Simulation summary

Q: What does r2SCAN+rVV10 give for a surface Mo atom (bonded to 10 Mo, and to C of the adsorbate; level with the adsorbate-free surface's top heavy atom) beside intact adsorbed HCOOH on pristine Mo(110) (adsorbed at an areal density of 0.89/nm²)?
A: The length of the shortest molybdenum–molybdenum bond is 2.66 angstrom, the longest Mo-Mo bond distance is 3.30 angstrom and the Mo–C bond length to the adsorbate is 2.20 angstrom.